Q: What does rVV10 give for monoclinic C6N6Se3 (space group P21/m) (remark: doubtful)?
A: The electron effective mass m* is 1.37 m0.

Task: estimate the DFT-PBEsol result for tetragonal CdAgPS4 (space group I-4).
Answer: electron effective mass m* 0.27 m0

Q: What does r²SCAN+rVV10 give for tetragonal Sc2S2Te (space group I4/mmm) (remark: doubtful)?
A: The electron effective mass m* is 0.28 m0.

Q: What does rSCAN give for alpha-V2O5 (space group Pmmn) (+1.5% shear strain between [001] and [010])?
A: The electron effective mass m* is 2.73 m0.

Q: What does PBEsol+D3(BJ) give for C4H5F3O3 (space group P-1) (at 6 GPa) (remark: doubtful)?
A: The electron effective mass m* is 4.50 m0.

Task: estimate the rVV10 result for monoclinic Si2H4O2SSe (space group Pc) (pressurized to 3 GPa) (remark: doubtful).
Answer: electron effective mass m* 0.87 m0

Task: estimate the r²SCAN+D3(BJ) result for RbH2I (space group Pmmn) (remark: doubtful: it relaxed to a cell whose proportions differ from the given one's by over 8%).
Answer: electron effective mass m* 1.04 m0

Q: What does DFT-r2SCAN give for B-type yttrium sesquioxide (under biaxial strain of +1.5% in the (010) plane)?
A: The electron effective mass m* is 1.11 m0.

Task: estimate the rev-vdW-DF2 result for tetragonal Ag4SeF2 (space group I4/mmm).
Answer: electron effective mass m* 0.38 m0

Task: estimate the DFT-r2SCAN result for pyrite-type tin(IV) oxide (space group Pa-3).
Answer: electron effective mass m* 0.17 m0
As measured, SnO2 (P42/mnm) has an electron mass of 0.3 m_e (density-of-states).

Q: What does mTASK give for PNO (space group Cc)?
A: The electron effective mass m* is 1.12 m0.

Task: estimate the DFT-HSE06 result for Cs6TeSO8F2 (space group F-43m) (+3% biaxial strain in the (111) plane, other dimensions held).
Answer: electron effective mass m* 0.75 m0